crystal, method, remark, activation barrier from the adsorbed reactant [eV], energy of the transition state relative to the gas-phase reactant [eV]
"H loss from cyclo[CH2CH2CH2CHCH]* to the surface, giving cyclo[CH2CH2CHCHCH]* + H*, on Ru(10-11)", optB88-vdW//rev-vdW-DF2, the same calculation in rev-vdW-DF2 missed its lab check, 0.29, -1.39